DFT results

Q: What does r2SCAN+U with independent particles and r2SCAN+U's gap give for Zn3CoFe8O16 in #8 (gap: own, wavelength: 589, thickness: 50)?
A: The spread in the absorption edge across light polarizations is 0.16 eV, the α(589 nm) is 2.51 per μm, the maximum theoretical power conversion efficiency (PCE) of a solar absorber layer 50 nm thick is 6.1 % and the independent-particle electronic dielectric constant is 5.31.

Q: What does r2SCAN+U with independent particles and r2SCAN+U's gap give for Fe11TiO16 in #58?
A: The spread in the absorption edge across light polarizations is 0.06 eV, the independent-particle electronic dielectric constant is 6.34, the α(589 nm) is 2.95 per μm and the maximum theoretical power conversion efficiency (PCE) of a solar absorber layer 50 nm thick is 11.1 %.

Q: What does r2SCAN with independent particles and HSE06's gap give for thortveitite-type Sc2Si2O7 (gap: HSE06, wavelength: 589, thickness: 500)?
A: The spread in the absorption edge across light polarizations is 0.27 eV, the α(589 nm) is 0.00 per μm, the maximum theoretical power conversion efficiency (PCE) of a solar absorber layer 500 nm thick is 0.0 %, the independent-particle electronic dielectric constant is 3.08 and the Abbe number (νd) is 56.0.

Experiment gives AgGaTe2 (I-42d) an electronic permittivity of 11 (chalcopyrite, along c).
Q: What does r2SCAN+rVV10 with independent particles and HSE06's gap give for chalcopyrite AgGaTe2?
A: The spread in the absorption edge across light polarizations is 0.18 eV, the independent-particle electronic dielectric constant is 9.22, the maximum theoretical power conversion efficiency (PCE) of a solar absorber layer 500 nm thick is 29.1 % and the α(589 nm) is 7.60 per μm.

Q: What does r2SCAN with independent particles and HSEsol's gap give for Tl2CdSnTe4 in #121 (gap: own, wavelength: 589, thickness: 500)?
A: The spread in the absorption edge across light polarizations is 0.34 eV, the α(589 nm) is 17.79 per μm, the maximum theoretical power conversion efficiency (PCE) of a solar absorber layer 500 nm thick is 12.1 % and the independent-particle electronic dielectric constant is 11.92.

Task: estimate the r2SCAN with independent particles and HSE06's gap result for MgGa2GeN4 in I-42m (gap: HSE06, wavelength: 532, thickness: 500).
Answer: spread in the absorption edge across light polarizations 0.06 eV, α(532 nm) 0.00 per μm, maximum theoretical power conversion efficiency (PCE) of a solar absorber layer 500 nm thick 1.3 %, independent-particle electronic dielectric constant 4.74 and Abbe number (νd) 24.6

Task: estimate the r2SCAN with independent particles and HSE06's gap result for La3YO6 in #148 (gap: HSE06, wavelength: 589, thickness: 500).
Answer: spread in the absorption edge across light polarizations 0.25 eV, α(589 nm) 0.00 per μm, maximum theoretical power conversion efficiency (PCE) of a solar absorber layer 500 nm thick 0.0 %, independent-particle electronic dielectric constant 3.73 and Abbe number (νd) 39.8

Task: estimate the r2SCAN+U with independent particles and r2SCAN+U's gap result for Cu3Nb2O8 in P-1.
Answer: spread in the absorption edge across light polarizations 0.28 eV, independent-particle electronic dielectric constant 5.52, α(589 nm) 1.73 per μm and maximum theoretical power conversion efficiency (PCE) of a solar absorber layer 30 nm thick 5.1 %

Task: estimate the r2SCAN+rVV10 with independent particles and HSE06's gap result for Ca3AlSb3 in #62.
Answer: spread in the absorption edge across light polarizations 0.43 eV, independent-particle electronic dielectric constant 10.45, maximum theoretical power conversion efficiency (PCE) of a solar absorber layer 500 nm thick 14.8 % and α(589 nm) 8.35 per μm

When ZnGeP2 (I-42d) is measured, the electronic permittivity is 10.07 (chalcopyrite).
Q: What does r2SCAN with independent particles and r2SCANh's gap give for chalcopyrite ZnGeP2 in I-42d (gap: own, wavelength: 589, thickness: 500)?
A: The spread in the absorption edge across light polarizations is 0.08 eV, the α(589 nm) is 0.00 per μm, the maximum theoretical power conversion efficiency (PCE) of a solar absorber layer 500 nm thick is 10.0 % and the independent-particle electronic dielectric constant is 9.80.

Task: estimate the r2SCAN with independent particles and HSE06's gap result for Mg2Ti3O8 in #186 (gap: HSE06, wavelength: 589, thickness: 500).
Answer: spread in the absorption edge across light polarizations 0.17 eV, α(589 nm) 0.00 per μm, maximum theoretical power conversion efficiency (PCE) of a solar absorber layer 500 nm thick 0.0 %, independent-particle electronic dielectric constant 4.40 and Abbe number (νd) 24.1

Task: estimate the r2SCAN with independent particles and HSE06's gap result for ThTe2I2 in #12.
Answer: spread in the absorption edge across light polarizations 0.79 eV, independent-particle electronic dielectric constant 7.10, maximum theoretical power conversion efficiency (PCE) of a solar absorber layer 500 nm thick 20.2 % and α(589 nm) 14.93 per μm

Q: What does r2SCAN with independent particles and HSE06's gap give for Sc2TiO5 in #36 (gap: HSE06, wavelength: 589, thickness: 500)?
A: The spread in the absorption edge across light polarizations is 0.29 eV, the α(589 nm) is 0.00 per μm, the maximum theoretical power conversion efficiency (PCE) of a solar absorber layer 500 nm thick is 0.0 %, the independent-particle electronic dielectric constant is 4.04 and the Abbe number (νd) is 31.7.

Task: estimate the r2SCAN with independent particles and HSE06's gap result for Mg2ZnTe3 in #9 (gap: own, wavelength: 589, thickness: 500).
Answer: spread in the absorption edge across light polarizations 0.02 eV, α(589 nm) 0.00 per μm, maximum theoretical power conversion efficiency (PCE) of a solar absorber layer 500 nm thick 5.8 %, independent-particle electronic dielectric constant 5.79 and Abbe number (νd) 9.65

Task: estimate the r2SCAN+rVV10 with independent particles and HSE06's gap result for Ge4TeSe3 in Pmn21.
Answer: spread in the absorption edge across light polarizations 0.06 eV, independent-particle electronic dielectric constant 28.35, maximum theoretical power conversion efficiency (PCE) of a solar absorber layer 500 nm thick 27.1 % and α(589 nm) 97.09 per μm

Q: What does r2SCAN with independent particles and r2SCANh's gap give for K2Sb4O11 in #12 (gap: own, wavelength: 589, thickness: 500)?
A: The spread in the absorption edge across light polarizations is 0.41 eV, the α(589 nm) is 0.00 per μm, the maximum theoretical power conversion efficiency (PCE) of a solar absorber layer 500 nm thick is 0.0 %, the independent-particle electronic dielectric constant is 3.03 and the Abbe number (νd) is 37.1.